{"compound": "tetragonal As4BeSn2Zn", "space_group": "I-42m, tetragonal", "method": "PBEsol", "remark": "without LO-TO splitting", "highest optical phonon frequency at Γ [1/cm]": 499}
{"compound": "cubic F6HfMg", "space_group": "Fm-3m, cubic", "method": "PET-MAD-S 1.6+D3(BJ) (machine-learned potential)", "remark": "without LO-TO splitting", "highest optical phonon frequency at Γ [1/cm]": 656}
{"compound": "tetragonal Au2RuZr", "space_group": "P4/mmm, tetragonal", "method": "PET-OMat-S (machine-learned potential)", "remark": "without LO-TO splitting", "highest optical phonon frequency at Γ [1/cm]": 181}
{"compound": "tetragonal Ag3Zr2", "space_group": "I4/mmm, tetragonal", "method": "PBEsol", "remark": "without LO-TO splitting", "highest optical phonon frequency at Γ [1/cm]": 180}
{"compound": "tetragonal CuGe2PdSr", "space_group": "I-4m2, tetragonal", "system": "under 12 GPa", "method": "r2SCAN", "remark": "without LO-TO splitting", "highest optical phonon frequency at Γ [1/cm]": 250}
{"compound": "monoclinic PbSSe2TeZn3", "space_group": "Cm, monoclinic", "method": "PBEsol", "remark": "without LO-TO splitting", "highest optical phonon frequency at Γ [1/cm]": 276}
{"compound": "monoclinic F5Se2Si", "space_group": "C2/m, monoclinic", "method": "r²SCAN+D3(BJ)", "remark": "without LO-TO splitting", "highest optical phonon frequency at Γ [1/cm]": 830}
{"compound": "cubic AlIrMnTa", "space_group": "F-43m, cubic", "system": "[111] axis strained uniaxially by +0.75%", "method": "r2SCAN", "remark": "without LO-TO splitting", "highest optical phonon frequency at Γ [1/cm]": 320}
{"compound": "InGa3Te3S", "space_group": "P3m1", "system": "+2% biaxial strain in the (0001) plane", "method": "PET-OMAD-S+D3(BJ) (machine-learned potential)", "remark": "without LO-TO splitting", "highest optical phonon frequency at Γ [1/cm]": 284}
{"compound": "hexagonal Co2Ir3Ti3", "space_group": "P-62m, hexagonal", "method": "r2SCAN", "remark": "without LO-TO splitting", "highest optical phonon frequency at Γ [1/cm]": 286}
{"compound": "tetragonal CoMnZn4", "space_group": "P4/mmm, tetragonal", "system": "-3% [100] uniaxial strain, lateral dimensions fixed", "method": "PBEsol", "remark": "without LO-TO splitting", "highest optical phonon frequency at Γ [1/cm]": 276}
{"compound": "tetragonal MgNa2Se4Sn", "space_group": "I-4, tetragonal", "system": "under 1 GPa", "method": "PET-OMAD-S (machine-learned potential)", "remark": "doubtful: it relaxed to a cell whose proportions differ from the given one's by over 8%; without LO-TO splitting", "highest optical phonon frequency at Γ [1/cm]": 314}